DFT results

crystal, space group, system, functional, HSE06 indium donor ionization energy [eV], "HSE06 acceptor ionisation energy of the defect, measured from the top of the valence band [eV]", HSE06 depth of the defect's deepest level from the nearer band edge [eV]
MgZnPN₃, Cc, In atom occupying a Mg lattice site (In_Mg), the study of a defect in HSE06 (with r2SCAN+rVV10's lattice and size correction), 0.78, 3.88, 0.78